| formula | symmetry | functional | result |
|---|---|---|---|
| Ca₂PdZn₅ intermetallic | Cmcm | DFT (r2SCAN) | nearest-neighbour Zn–Zn distance 2.49 Å; shortest Pd–Zn bond length 2.54 Å; shortest Ca–Zn bond length 3.06 Å |
| LuNiB4 | Pbam | DFT (r2SCAN) | nearest-neighbour B–B distance 1.71 Å; shortest Ni–B bond length 2.19 Å; shortest Lu–B bond length 2.53 Å |
| Ba2SiPo2S2 | P21/m | r2SCAN+rVV10 | shortest Si–S bond length 2.14 Å; shortest Si–Po bond length 2.60 Å; shortest Ba–S bond length 3.19 Å |
| Na2PbGeBr6 | R3 | r2SCAN+rVV10 | shortest Ge–Br bond length 2.78 Å; shortest Na–Br bond length 2.88 Å; shortest Pb–Br bond length 3.01 Å |
| Ho | Fm-3m | DFT (r2SCAN) | nearest-neighbour Ho–Ho distance 3.52 Å |
| KScGeSe3 | P21/m | r2SCAN+rVV10 | shortest Ge–Se bond length 2.44 Å; shortest Sc–Se bond length 2.66 Å; shortest K–Se bond length 3.26 Å |
| SrLaAuIn intermetallic | F4̄3m | DFT (r2SCAN) | shortest La–Au bond length 3.38 Å; shortest La–In bond length 3.38 Å; shortest Sr–Au bond length 3.38 Å |
| CsTm(SeO3)Cl2 | P21/c | DFT (r2SCAN) | shortest Se–O bond length 1.67 Å; shortest Tm–O bond length 2.24 Å; shortest Tm–Cl bond length 2.60 Å; shortest Cs–O bond length 3.22 Å |
| Cs₃SnS₃ (cesium tin sulfide) | C2/c | r2SCAN+rVV10 | shortest Sn–S bond length 2.39 Å; shortest Cs–S bond length 3.40 Å |
| Ga2AmCl8 | P2/c | r2SCAN+rVV10 | shortest Ga–Cl bond length 2.19 Å; shortest Am–Cl bond length 2.97 Å |
| NaAlUO₅ (sodium aluminum uranium oxide) | C2/c | DFT (r2SCAN) | shortest Al–O bond length 1.76 Å; shortest U–O bond length 2.05 Å; shortest Na–O bond length 2.32 Å |
| Ca₃N₄ (calcium nitride) | C2/m | DFT (r2SCAN) | nearest-neighbour N–N distance 1.14 Å; shortest Ca–N bond length 2.33 Å |
| BaAuAl₂Ge (barium gold aluminum germanide) | I4mm | DFT (r2SCAN) | shortest Au–Al bond length 2.56 Å; shortest Al–Ge bond length 2.74 Å; shortest Ba–Ge bond length 3.37 Å |
| TaNbPt₂Ga₂ intermetallic | Pm | DFT (r2SCAN) | shortest Pt–Ga bond length 2.60 Å; shortest Ta–Pt bond length 2.60 Å; shortest Nb–Pt bond length 2.61 Å |
| Hf₃N (hafnium nitride) | P6₃22 | DFT (r2SCAN) | shortest Hf–N bond length 2.23 Å |
| YbZn₃O₄ (ytterbium zinc oxide) | Cmmm | DFT (r2SCAN) | shortest Zn–O bond length 2.10 Å; shortest Yb–O bond length 2.29 Å |
| RhGeSb | P21/c | DFT (r2SCAN) | shortest Rh–Ge bond length 2.44 Å; shortest Rh–Sb bond length 2.63 Å |
| Ni5AuGa4 | P4/mmm | DFT (r2SCAN) | shortest Ni–Ga bond length 2.43 Å; shortest Ni–Au bond length 2.70 Å |
| Na₃GaCr₂O₆ (sodium gallium chromium oxide) | C2/m | r2SCAN+U | shortest Ga–O bond length 2.01 Å; shortest Cr–O bond length 2.02 Å; shortest Na–O bond length 2.35 Å |
| Ca₂CuGa intermetallic | P2₁/m | DFT (r2SCAN) | shortest Cu–Ga bond length 2.43 Å; shortest Ca–Cu bond length 3.03 Å |
| CaYIn2 | P4/mmm | DFT (r2SCAN) | shortest Ca–In bond length 3.28 Å; shortest Y–In bond length 3.28 Å |
| MgScGaS4 | Pnma | DFT (r2SCAN) | shortest Ga–S bond length 2.24 Å; shortest Sc–S bond length 2.58 Å; shortest Mg–S bond length 2.59 Å |
| NaCl·2H2O | P21/c | r2SCAN+rVV10 | shortest O–H bond length 0.97 Å; shortest H–Cl bond length 2.18 Å; shortest Na–O bond length 2.35 Å |
| Y₂Pd₃AgAl₄ intermetallic | P4̄m2 | DFT (r2SCAN) | shortest Pd–Al bond length 2.44 Å; shortest Ag–Al bond length 2.55 Å; shortest Y–Pd bond length 3.20 Å |